We ran r2SCAN with HSE06 band edges on La substituting for C in zinc-blende CSi (optimal growth conditions for doping, La at -1.03 eV and C at -0.01 eV on a chemical-potential scale where the pure elements are 0) (remark: not converged with the cell's size; not checked against measurements) and found that its formation energy in the +1 charge state with the Fermi level at the valence band maximum is 10.93 eV and its formation energy in the 0 charge state with the Fermi level at the valence band maximum is 12.83 eV.